With r²SCAN+U and HSE06, we obtain for MnAgF6 [P-1, no. 2] a static k value of 6.4.

With r²SCAN, we obtain for Al4CON2 [I-42m, no. 121] a static k value of 9.2.

Calculations on RbGe3NbO9 [P-6c2, no. 188] with r²SCAN yield a static k value of 9.8.

Calculations on Y2TeSe2 [Immm] with r²SCAN and r²SCAN+rVV10 yield a static k value of 14.4.

Calculations on TaLaBa2O6 [R-3, no. 148] with r²SCAN yield a static k value of 45.0. Experiment gives Ba(La0.5Ta0.5)O3 (alloy) a static permittivity of 27.1 (ceramic, at 8.7 GHz).

Calculations on AgIn3P2Se2 [P-4m2] with r²SCAN and r²SCAN+rVV10 yield a static k value of 12.0.

With r²SCAN+U and HSE06, we obtain for PbCrO(BO3) [Pnma] a static k value of 10.8.

With r²SCAN, we obtain for CaAg2F8 [I422] a static k value of 5.2.